DFT results

When Sb₂Te₂Se/HfS₂ bilayer is calculated with r2SCAN+rVV10 with HSE06 band edges (remark: this method failed a lab check: barrier for holes), the hole barrier from the lower sheet into the upper is -1.546 eV.